Computed values

r²SCAN on HSE06 geometries gives the gallium–oxygen complex ($\mathrm{Ga_{Si}}$–$\mathrm{O_{C}}$) in 4H-carborundum (4H polytype, charge 0, spin 1/2, on the hexagonal site of Si and the quasi-cubic site of C, about C1 symmetry, nucleus: C with 4 Si at 1.88 to 1.89 Å, 4.6 Å from the atom with the most spin) (remark: in a test radical the isotropic part was over 25% off the all-electron value) an isotropic ¹³C hyperfine coupling constant of 30.2 MHz and a ¹³C anisotropic hyperfine parameter b (A∥ = a + 2b) of 1.12 MHz.
hybrid DFT (HSE06) predicts that Zr on C's site in C in Fd-3m (charge -1, spin 1/2, about D2d symmetry, nucleus: C with 4 C at 1.54 to 1.55 Å, 4.37 Å from the atom with the most spin, mean of 8 alike) has an isotropic ¹³C hyperfine coupling constant of 6.98 MHz, a ¹³C anisotropic hyperfine parameter b (A∥ = a + 2b) of 0.39 MHz, a spin-up minus spin-down electron count in the atom's Voronoi cell of 0.003 electrons, a net s-electron spin within the atom's projector augmented-wave sphere of 0.001 electrons and a site-projected net spin of p character (PAW sphere) of 0.001 electrons.